vdW-DF-cx run on calcium tin sulfide CaSnS2 (#129), initialized as orthorhombic Pmn2_1 finished: elastic Debye temperature = 334.7 K
DFT (PBEsol) run on Pt4GeSi (P4/mmm) finished: density of states within about 0.2 eV of the Fermi level = 0.261 states/eV per atom
PBEsol+DMFT run on La3Fe2O3P2 (I4/mmm) finished: largest lasting moment of a d shell in the paramagnet = 0.232 μB, largest instantaneous moment of a d shell = 1.571 μB, mass enhancement of the quasiparticles = 1.260
AM05 run on Rh3AgCu2Al2 (Pmmm), -0.8% uniaxial strain along [010] finished: theoretical band gap = 0.00 eV
r2SCAN+D3(BJ) run on 2H-SnS2 (P-3m1), +2.4% shear strain between [1-100] and [11-20] finished: mean electron mass = 0.43 m_e
HSE06+BSE run on Sb2SeO6 (#68) finished: binding energy of the lowest direct exciton = 0.342 eV
TM run on tantalum tungsten vanadium sulfide Ta2WVS8 (#44), pressurized to 1 GPa finished: density of states within about 0.4 eV of the Fermi level = 0.539 states/eV per atom
HSE06 hybrid DFT run on beryllium copper gallium selenide BeCuGaSe3 (#9) finished: theoretical smallest direct gap = 2.115 eV